Computed values

At the PBEsol level, monoclinic Ti₂WHfSi₄ in Pm, no. 6 (-3% biaxial strain in the (001) plane) shows an a of 4.843 Å, a lattice parameter b of 3.573 Å, a length of lattice vector c of 6.677 Å, a D_calc of 8.198 g/cm³, an average nearest-neighbor distance of 2.429 Å and a shortest Hf–X distance (X in the first shell) of 2.551 Å.

According to PBE+U, monoclinic VTlCs₂O₄ in P2₁/m, no. 11 has an a of 7.802 Å, a lattice parameter b of 6.321 Å, a length of lattice vector c of 8.361 Å and an angle β between the conventional lattice vectors a and c of 109.9 °.